Calculations on monoclinic AlInN₄Sc₂ (C2/m) (+1.6% axial strain in the [100] direction) with GGA-PBE (remark: doubtful) yield a mean electron mass of 0.64 electron masses.

Calculations on Mg3Zn3W2N8 (Pm) (-1.5% biaxial strain in the (001) plane) with GGA-PBEsol yield a mean electron mass of 0.88 electron masses.

With GGA-PBE, we obtain for rhombohedral O₆PbSb₂ (R-3m) (under an applied pressure of 3 GPa) a mean electron mass of 2.71 electron masses.

With GGA-PBEsol, we obtain for AcCl3 (P63/m) (on the lattice of AcBr3) a mean electron mass of 1.36 electron masses.

With GLLB-SC, we obtain for Mg3Cd2Zn3S8 (Cmm2) a mean electron mass of 0.24 electron masses.

Calculations on CsRbCl2 (P4/mmm) with PBE+D3(BJ) yield a mean electron mass of 0.37 electron masses.

With optB88-vdW, we obtain for tetragonal F₄PbSr (P4/nmm) a mean electron mass of 0.62 electron masses.

Calculations on orthorhombic CO₆Si₂ (C222) with vdW-DF2 yield a mean electron mass of 0.74 electron masses.